Calculated properties

Sr3Tl2Br8 [C2/m] by r²SCAN+rVV10 → E(VB) − E(VB−1) 0.04 eV
AgTeO3 [P21/c] by r2SCAN meta-GGA → E(VB) − E(VB−1) 0.00 eV
BiSr2BaNa3Sb2 [Amm2] by r²SCAN+rVV10 → E(VB) − E(VB−1) 0.07 eV
C14H12ClIN2O3 [P-1] by r²SCAN+rVV10 → E(VB) − E(VB−1) 0.06 eV
C16H17ClN2O3 [P-1] by r²SCAN+rVV10 → E(VB) − E(VB−1) 0.01 eV
Sn2ZnNa2S6 [Fdd2] by r²SCAN+rVV10 → E(VB) − E(VB−1) 0.00 eV
C7H9NO2S [P1] by r²SCAN+rVV10 → E(VB) − E(VB−1) 0.05 eV
cubic BiBa2SbO6 by r2SCAN meta-GGA → E(VB) − E(VB−1) 1.23 eV